DFT results

| Crystal | Space group | Case | Theory | Remark | Result | measured |
|---|---|---|---|---|---|---|
| LaPt2GaGe | I4mm, #107 | - | DFT-r2SCAN | - | D(E) averaged from about 0.2 eV below to about 0.2 eV above EF 0.676 states/eV per atom; direction-averaged Drude plasma frequency 5.080 eV; ab-plane unscreened plasma frequency 4.992 eV; ħω_p,c 5.252 eV; bulk resistivity × MFP, directional mean 11.19 10⁻¹⁶ Ω m²; (ρλ)_ab 10.75 10⁻¹⁶ Ω m² | - |
| CaPtIn5 | P4/mmm | - | optPBE-vdW | - | D(E) averaged from about 0.2 eV below to about 0.2 eV above EF 0.376 states/eV per atom | - |
| Ge5Si2C | P3m1, #156 | +1.5% uniaxial strain along [11-20], other dimensions held | DFT-PBEsol | - | D(E) averaged from about 0.2 eV below to about 0.2 eV above EF 0.085 states/eV per atom; elastic strain energy 1.968 meV per atom; uniaxial stress σ (positive in tension) 2.187 GPa | - |
| MgYCuZn | F-43m, #216 | on the lattice of MgScCuZn | HISS | - | D(E) averaged from about 0.2 eV below to about 0.2 eV above EF 0.408 states/eV per atom; mean Fermi velocity ⟨vF⟩ 6.387 10⁵ m/s | - |
| YScCu | I4mm, #107 | on the lattice of YScAg | DFT-PBEsol | - | D(E) averaged from about 0.2 eV below to about 0.2 eV above EF 1.408 states/eV per atom; mean Fermi velocity ⟨vF⟩ 1.713 10⁵ m/s; degree of spin polarisation around EF 5.38 %; largest atomic spin magnetic moment 0.069 μB; direction-averaged Drude plasma frequency 2.663 eV; ab-plane unscreened plasma frequency 2.990 eV | - |
| MgScPtCu | F-43m | - | DFT (LDA) | - | D(E) averaged from about 0.2 eV below to about 0.2 eV above EF 0.567 states/eV per atom; mean Fermi velocity ⟨vF⟩ 6.117 10⁵ m/s | - |
| MnPd2In | Fm-3m | - | LAK | - | D(E) averaged from about 0.2 eV below to about 0.2 eV above EF 0.395 states/eV per atom; mean Fermi velocity ⟨vF⟩ 8.778 10⁵ m/s; degree of spin polarisation around EF -16.81 %; largest atomic spin magnetic moment 4.191 μB | ordered moment 4.3 μB (cubic, for Mn, 4.2 K) |
| Mo2GaC MAX phase | - | -1% uniaxial strain along [1-100] | DFT-HSE06 | - | D(E) averaged from about 0.2 eV below to about 0.2 eV above EF 0.433 states/eV per atom; elastic strain energy 0.812 meV per atom; uniaxial stress σ (positive in tension) -2.554 GPa | - |
| CrFeSe2 | P-4m2 | - | rVV10 | not the ground state | D(E) averaged from about 0.2 eV below to about 0.2 eV above EF 0.485 states/eV per atom; mean Fermi velocity ⟨vF⟩ 2.860 10⁵ m/s; degree of spin polarisation around EF 12.53 %; G_VRH 23.41 GPa; Young's modulus (Voigt–Reuss–Hill average) 59.34 GPa; elastic modulus C11 97.04 GPa | - |
| C15 LaCo2 | Fd-3m, #227 | - | DFT-PBEsol | - | D(E) averaged from about 0.2 eV below to about 0.2 eV above EF 1.277 states/eV per atom; degree of spin polarisation around EF -28.70 %; largest atomic spin magnetic moment 0.179 μB | - |
| Pt3Al | P-6m2, #187 | on the lattice of Au3Al | SCAN | - | D(E) averaged from about 0.2 eV below to about 0.2 eV above EF 0.696 states/eV per atom | - |
| Ca2InGaN2 | P4mm, #99 | at 3 GPa | r²SCAN-L | - | D(E) averaged from about 0.2 eV below to about 0.2 eV above EF 0.138 states/eV per atom | - |
| Ru2ZnP | P4/mmm, #123 | - | SCAN | - | D(E) averaged from about 0.2 eV below to about 0.2 eV above EF 0.557 states/eV per atom; mean Fermi velocity ⟨vF⟩ 4.089 10⁵ m/s | - |
| Nb4Ta3Mo2 | P-3m1 | on the lattice of Nb4W3Mo2 | HISS | - | D(E) averaged from about 0.2 eV below to about 0.2 eV above EF 0.794 states/eV per atom | - |
| SrPtP2 | P2/m | - | DFT-HSE06 | - | D(E) averaged from about 0.2 eV below to about 0.2 eV above EF 0.066 states/eV per atom; G_VRH 42.16 GPa; Young's modulus (Voigt–Reuss–Hill average) 107.2 GPa; VRH Poisson's ratio 0.271; longitudinal wave velocity of the polycrystalline aggregate 4.510 km/s; transverse sound velocity vt of the polycrystalline aggregate 2.529 km/s | - |
| Nb3Ru | Immm, #71 | - | DFT-PBEsol | - | D(E) averaged from about 0.2 eV below to about 0.2 eV above EF 0.613 states/eV per atom; mean Fermi velocity ⟨vF⟩ 5.412 10⁵ m/s | - |
| AgCuZnGeTe4 | I-4, #82 | - | LDA+SOC | - | D(E) averaged from about 0.2 eV below to about 0.2 eV above EF 0.122 states/eV per atom | - |
| TaCu2Al3 | P4/mmm, #123 | on the lattice of TaCu2Zn3 | DFT-r2SCAN | - | D(E) averaged from about 0.2 eV below to about 0.2 eV above EF 0.322 states/eV per atom; direction-averaged Drude plasma frequency 5.045 eV; ab-plane unscreened plasma frequency 5.340 eV; ħω_p,c 4.397 eV; bulk resistivity × MFP, directional mean 13.64 10⁻¹⁶ Ω m²; (ρλ)_ab 12.21 10⁻¹⁶ Ω m² | - |
| W2SiGe3 | C2, #5 | on the lattice of Ti2SiGe3 | DFT-r2SCAN | - | D(E) averaged from about 0.2 eV below to about 0.2 eV above EF 0.348 states/eV per atom; direction-averaged Drude plasma frequency 2.939 eV; bulk resistivity × MFP, directional mean 24.25 10⁻¹⁶ Ω m² | - |
| Cu6In2N | Fm-3m, #225 | on the lattice of Ni6In2N | DFT-r2SCAN | - | D(E) averaged from about 0.2 eV below to about 0.2 eV above EF 0.459 states/eV per atom | - |
| VPd2Ni | P4/mmm | on the lattice of VPd2Au | DFT-PBEsol | - | D(E) averaged from about 0.2 eV below to about 0.2 eV above EF 1.524 states/eV per atom; mean Fermi velocity ⟨vF⟩ 2.673 10⁵ m/s; largest atomic spin magnetic moment 0.076 μB; degree of spin polarisation around EF -9.15 % | - |
| V7Rh | Im-3m | - | DFT-PBEsol | - | D(E) averaged from about 0.2 eV below to about 0.2 eV above EF 1.195 states/eV per atom; G_VRH 46.64 GPa; Young's modulus (Voigt–Reuss–Hill average) 130.6 GPa; elastic modulus C11 345.3 GPa; elastic modulus C12 153.8 GPa; elastic modulus C44 27.51 GPa | - |
| CaScTeSe | R3m, #160 | - | DFT-r2SCAN | - | D(E) averaged from about 0.2 eV below to about 0.2 eV above EF 0.535 states/eV per atom; mean Fermi velocity ⟨vF⟩ 4.134 10⁵ m/s; direction-averaged Drude plasma frequency 3.465 eV; ab-plane unscreened plasma frequency 3.803 eV; ħω_p,c 2.665 eV; bulk resistivity × MFP, directional mean 19.70 10⁻¹⁶ Ω m² | - |
| CaLu2AlO | P4/mmm, #123 | on the lattice of CaY2AlO | DFT-PBEsol | - | D(E) averaged from about 0.2 eV below to about 0.2 eV above EF 0.488 states/eV per atom; direction-averaged Drude plasma frequency 3.399 eV; ab-plane unscreened plasma frequency 3.435 eV; ħω_p,c 3.325 eV; bulk resistivity × MFP, directional mean 18.86 10⁻¹⁶ Ω m²; (ρλ)_ab 17.67 10⁻¹⁶ Ω m² | - |